Within GGA-PBEsol, D019 YAl3 (P63/mmc) (remark: not checked against measurements) is found to have an EPC constant λ of 0.296, an electron–phonon transport coupling parameter λtr for current along a of 0.295, a λtr along the c axis of 0.317 and a logarithmically averaged phonon energy ħω_log of 21.9 meV. A substitutional Sn impurity at the B site (Sn_B) in cubic BAs (F-43m) (charge +1, no free-carrier scattering) was studied in HSE06 (partly with r²SCAN force constants) + T-matrix and Boltzmann transport (remark: the same calculation in r2SCAN missed its lab check on dopants that give free carriers; from a small supercell, whose images affect the defect strongly), where its phononic thermal conductivity at 300 K with 1 × 10¹⁷ defects per cubic centimeter equals 1580 W m-1 K-1, its phononic thermal conductivity at 300 K with 1 × 10¹⁸ defects per cubic centimeter equals 1310 W m-1 K-1, its kL (300 K, defect conc. 1e19 cm⁻³) equals 567 W m-1 K-1, its kph (300 K, defect conc. 1e20 cm⁻³) equals 146 W m-1 K-1 and its kL (300 K, defect conc. 1e21 cm⁻³) equals 44.2 W m-1 K-1. A substitutional N impurity at the O site complexed with a vacant O site (N_O–Va_O) in baddeleyite-type HfO2 (charge +1, on the O site with 3 Hf at 2.04 to 2.14 Å and the O site with 4 Hf at 2.14 to 2.25 Å, atom: N with 4 Hf at 2.07 to 2.29 Å and 1 O at 2.64 Å, part of the defect) was studied in HSE06 ΔSCF on r²SCAN geometries (remark: such values missed their lab check), where its N 1s binding energy minus that of nitrogen substituting for oxygen in charge state -1 equals 0.97 eV. Within r²SCAN, a substitutional W impurity at the Zn site (W_Zn) in rhombohedral GaInZnO4 (R3m) (remark: the spin is unsure) is found to have a number of unpaired spins in charge state +4 of 0.0, a number of unpaired spins in charge state +3 of 1 and a W site-projected magnetic moment inside the PAW augmentation sphere, defect charge +3 of 0.79 μ_B. Within HSE, an O vacancy with added H near the interface of amorphous Al2O3 on amorphous InGaZnO4 (2.0 Å into the amorphous Al2O3 from interface 1) (remark: one site in one model; the passivant doesn't stay bonded at the defect; its depth differs with its charge) is found to have a total spin magnetic moment (q = +2) of 1 μ_B, a closest-neighbor bond length of the H atom, to O, charge state +2 of 0.985 Å, an IAO charge of the H atom, charge state +2 of 0.38 e and a largest atomic Hirshfeld spin population, on Al, charge state +2 of 0.27 μ_B. A substitutional S impurity complexed with O in an interstitial position (S_Si–O_i) in Si (charge +2, atom: Si with 1 O at 1.60 Å, 2 Si at 2.33 Å and 1 S at 2.37 Å, 1.6 Å from the defect) was studied in HSE06 ΔSCF on r²SCAN geometries (remark: such values missed their lab check; one k-point can split like atoms by about 0.3 eV; the frozen core may make Si's shifts 10 to 20% too large), where its ΔEB(Si 2p) relative to the perfect crystal equals 2.32 eV. Interstitial O diffusion in cubic TiN (Fm-3m) (under 1 bar of O2, as if the solution stayed dilute and no compound formed) was studied in RPBE + harmonic transition-state theory on rescaled r²SCAN geometries and vibrations (remark: not checked against measurements), where its log10 permeability in atoms/(m·s) at 100 °C equals -28.6, its log10 permeability in atoms/(m·s) at 400 °C equals -7.8 and its log10 permeability in atoms/(m·s) at 800 °C equals 1.8. Within PBEsol on r²SCAN+rVV10 geometries, a perovskite SrTiO3 supercell of 8 formula units with 1 Ti replaced by W and 1 Sr removed (lowest arrangement found, stress-free, space group R3, pseudocubic axes a ≤ b ≤ c) (remark: not checked against measurements) is found to have an avg. Sr Born effective charge (BEC, aa component) of 2.54 e, a ⟨Z*bb⟩ of Sr of 2.54 e, a mean Born effective charge Z*cc of Sr of 2.54 e, an avg. Ti Born effective charge (BEC, aa component) of 7.01 e, a ⟨Z*bb⟩ of Ti of 7.01 e and a mean Born effective charge Z*cc of Ti of 7.01 e. Within transition-state theory on optB88-vdW//r²SCAN+rVV10, BCl3 adsorbed on amorphous SiO2 with 4.1 OH per nm² (1.45 nm² cell, gas at 10 Pa) (remark: not checked against measurements; one patch of a glass that a learned potential made; the slab has a lower form) is found to have a log10 of the equilibrium fractional coverage of the molecular (non-dissociated) precursor state at 250 °C, ignoring its reactions of -6.0. N_C at the ESF on the (111) plane in cubic SiC (F-43m) (charge +1) was studied in r²SCAN, where its Q_Bader(N), site nearest the fault plane equals -2.38 e, its distance between nitrogen and its closest atom, for N on the site nearest the fault plane equals 1.912 Å, its QTAIM charge of N at a site remote from the fault equals -2.38 e and its nearest-neighbor distance of N far from the fault equals 1.91 Å. Within GGA-PBEsol, the polar o-phase of Hf0.5Zr0.5O2 (Pca2_1) with Si substituting 3.12% of the cations and 1.56% of the O sites left vacant without charge compensation (stress-free, one quasi-random Zr16Hf15SiO63 cell, uniform polarization reversal with the polar and spacer layers swapping roles) (remark: not checked against measurements) is found to have an energy barrier to polarisation reversal, ΔEb of 99.9 meV per formula unit, an end-point energy difference of the switching path (final minus initial) at fixed dopant arrangement of 7.7 meV per formula unit and a half of the polarisation reversal 2P_s along the c-axis of 51.2 μC cm⁻². cleavage of hydrogen from surface-bound CNH2, with CNH and H both staying adsorbed, on θ-CuAl2(001) terminated by aluminum was studied in rev-vdW-DF2, where its N–H distance in the transition state, breaking bond equals 1.63 Å, its ν_imag of the transition state (magnitude, slab frozen) equals 933 1/cm, its net Bader charge of the adsorbate at the transition state equals -2.37 e and its ΔZPE‡ (forward) equals -0.22 eV. an extra Ru atom in amorphous Ta40W35Si25 (relaxed from the largest voids, mean over sites) was studied in r²SCAN (remark: a learned potential made the glass), where its Bader charge of Ru at rest equals -1.32 e, its Ru Bader volume at the local minimum equals 18.0 Å^3, its m_Ru at the local minimum equals 0.0 μ_B and its distance from Ru to its nearest neighbor at rest equals 2.34 Å. Within rev-vdW-DF2, a single H_Al defect in the first atomic layer of IrAl(110) (Al/Ir termination) (H sits at the side of the vacancy, whose formation is included) (remark: this method missed its lab check on pure metals) is found to have a substitution energy (H taken from gaseous ½ H2, Al returned to solid Al) of 2.76 eV and an energy of the impurity at this site relative to the same kind of site 4.4 Å deep (negative means more stable here) of -0.04 eV. IrIn3 (Pnma) (r2SCAN structure, axes c < a < b) was studied in PBEsol + Boltzmann transport with a constant mean free path (remark: not checked against measurements), where its orbital magnetoresistance with the field perpendicular to the current (three-axis average, field × mean free path = 100 T nm) equals 3.5 %, its orbital magnetoresistance with the field perpendicular to the current (three-axis average, field × mean free path = 1000 T nm) equals 78 %, its longitudinal orbital MR ratio [ρ(B) − ρ(0)]/ρ(0) at Bℓ = 100 T nm, three-axis mean equals 2.4 % and its longitudinal orbital MR ratio [ρ(B) − ρ(0)]/ρ(0) at Bℓ = 1000 T nm, three-axis mean equals 38 %. Within r²SCAN+rVV10, H2 adsorbed on clean ruthenium (0001) surface (1.01 nm² cell) (remark: the adsorbed molecule has a nearly broken bond) is found to have a molecular E_ads, negative for exothermic adsorption of -0.68 eV. Within r²SCAN ΔSCF on r²SCAN+rVV10 geometries, a C atom (in C3H8Si; bonded to 2 H and Si, and to Si of the surface) of reacted SiMe3Cl (split into C3H8Si (on N and Si), H (on N) and Cl (on Si)) on adsorbate-free β-Si3N4(0001) (coverage 0.67 per nm²) (remark: not checked against measurements; the surface is metastable, as it has a lower form; other products may be lower) is found to have a C 1s CLS (ref.: C bonded to 3 H and 1 Si in gas-phase TMSCl) of -1.33 eV, an initial-state part of the C 1s shift (relative to C bonded to 3 H and Si in gaseous SiMe3Cl) of 0.30 eV and a final-state (screening) part of the C 1s shift (relative to C bonded to 3 H and Si in gaseous SiMe3Cl) of -1.63 eV. Within ωB97M-V/SMD//B3LYP-D4, aqueous Si-H hydrolysis of the SiGe model cluster Si(GeH3)(SiH3)2-H by H2O (3 further explicit waters, in pure water, associative path) (remark: this method missed its lab check; the change with temperature is unreliable) is found to have a maximum Gibbs energy rise from the reactants or any minimum to a later transition state at 80 °C of 150.6 kJ mol⁻¹, a base-10 logarithm of the per-bond Eyring rate (s⁻¹) in neat water at 80 °C of -9.4, a maximum Gibbs energy rise from the reactants or any minimum to a later transition state at 160 °C of 164.1 kJ mol⁻¹ and a base-10 logarithm of the per-bond Eyring rate (s⁻¹) in neat water at 160 °C of -6.8. P in place of one Mo atom in the top plane of the Mo(100) surface was studied in RPBE on rescaled rev-vdW-DF2 geometries (remark: the same calculation in rev-vdW-DF2 missed its lab check on pure metals; metastable, as the impurity lies lower away from the site), where its substitutional incorporation energy (P source: gaseous PH3 minus 3/2 H2, Mo sink: crystalline Mo) equals -1.89 eV and its energy of the impurity at this site relative to the same kind of site 4.6 Å deep (negative means more stable here) equals -2.55 eV. Within r²SCAN, interstitial H in amorphous In-Ga-Zn oxide (In:Ga:Zn = 1:3:2) (charge +1, as a hydroxyl whose O is bonded to Ga at 1.83 Å, Zn at 1.92 Å, with the next O 1.82 Å from H) (remark: a learned potential made the glass; this method's wavenumbers just missed their lab check) is found to have a harmonic ν(O-H) of 3393 1/cm, a d_O-H of 0.981 Å and a net charge on H by Bader partitioning of 0.63 e. An O atom (neighbours Ga at 1.92 Å (which has 4 O), Ga at 1.94 Å (4 O), In at 2.34 Å (5 O), In at 2.38 Å (6 O); 3.14 Å from the defect) at an O vacancy holding two H (charge +1; as H2; the missing O was bonded to 1 In, 1 Ga and 1 Zn; nearest metals Ga at 2.0 Å, Zn at 2.0 Å, In at 2.9 Å, Ga at 3.1 Å and Ga at 3.2 Å) in amorphous oxide with a metal composition of In:Ga:Zn = 1:2:1 was studied in LAK on r²SCAN geometries (remark: a learned potential made the glass; this form is never the stable one in HSE06), where its spin-up minus spin-down s-electron count in the atomic PAW sphere equals 0.004 electrons and its p contribution to the atom's net spin in its projector augmented-wave (PAW) sphere equals 0.047 electrons. Within PBE0-D3(BJ), the gas-phase reaction SiH3(OH) → SiH2(OH) + H is found to have a Si-H bond length to the leaving ligand in the reactant of 1.488 Å, a total WMBO to the leaving ligand of 0.91, a reciprocal of the compliance constant of the bond that breaks of 278 N/m, a total Bader charge of the departing ligand in the reactant complex of -0.69 e and a vertical electronic dissociation energy (unrelaxed fragments) of 385 kJ mol⁻¹. A vacant Al site complexed with H in an interstitial position (Va_Al–H_i) in AlN (charge +1, spin 3/2, about Cs symmetry, nucleus: Al with 4 N at 1.87 to 1.88 Å, 1.88 Å from the atom with the most spin, mean of 2 alike, the lower in isotropic coupling's size of 2 such) was studied in PBEsol on HSE06 geometries (remark: a state with opposed spins is lower; the ground state is unsure; the isotropic part lacks core polarization), where its isotropic hyperfine parameter a for ²⁷Al equals -8.19 MHz and its ²⁷Al anisotropic hyperfine constant b (A∥ = a + 2b) equals 0.36 MHz. Within HSE, Mg3Au (P-3c1) (r2SCAN structure) is found to have a (ρ₀λ)_a, constant mean free path of 14.4 ×10⁻¹⁶ Ω m², a product of bulk resistivity and electron mean free path for current along c, with constant mean free path of 20.4 ×10⁻¹⁶ Ω m² and a resistivity-mean free path product ρλ in the constant-λ approximation (from the orientationally averaged conductivity) of 16.0 ×10⁻¹⁶ Ω m².